DFT results

Formula  Case  Functional  Remark  Segregation energy relative to the same defect in bulk Al3Sc (negative = favourable) [eV]
diffusion of the Sc vacancy along the coincidence interface of Al3Sc(111) with Ti(0001)  matched at 1:4 surface cells, rotated by 0°, Ti strained by -1.6% and -1.6%  DFT (PBEsol)  the same calculation in r2SCAN missed its lab check; an idealized interface  -0.03
diffusion of the interstitial H along the coincidence interface of Al3Sc(111) with Ti-terminated TiN(111)  matched at 1:4 surface cells, rotated by 0°, TiN strained by -3.4% and -3.4%  r2SCAN meta-GGA  this method missed its lab check; an idealized interface  -1.42
diffusion of the pair of substitutional S and a vacancy on Al sites along the Σ5 (210)[001] symmetric tilt grain boundary in L12 Al3Sc  -  r2SCAN meta-GGA  not checked against measurements  -2.35
diffusion of the Al self-interstitial along the coincidence interface of Al3Sc(111) with two sheets of graphene  matched at 3:16 surface cells, rotated by 30°, graphene strained by 1.8% and 1.8%  rev-vdW-DF2  the same calculation in r2SCAN missed its lab check; an idealized interface  -2.56
diffusion of the Sc self-interstitial along the coincidence interface of Al3Sc(111) with N-terminated WC-type TaN(0001)  matched at 1:4 surface cells, rotated by 0°, TaN strained by -1.6% and -1.6%  DFT (PBEsol)  the same calculation in r2SCAN missed its lab check; an idealized interface; the defect's lowest form includes an antisite, and might come apart; the defect probably lies lower away from the interface  -1.94
diffusion of the Sc self-interstitial along the coincidence interface of Al3Sc(111) with O-terminated α-quartz SiO2(0001)  matched at 3:4 surface cells, rotated by 30°, SiO2 strained by 1.7% and 1.7%  RPBE  the same calculation in r2SCAN missed its lab check; an idealized interface; metastable, as the host can rebuild around the defect; the defect's lowest form includes an antisite, and might come apart; a lower structure may exist  -3.75
diffusion of the Al vacancy along the coincidence interface of Al3Sc(111) with Si-terminated 3C-SiC(111)  matched at 4:13 surface cells, rotated by 13.9°, SiC strained by 4.1% and 4.1%  RPBE  the same calculation in r2SCAN missed its lab check; an idealized interface  -0.58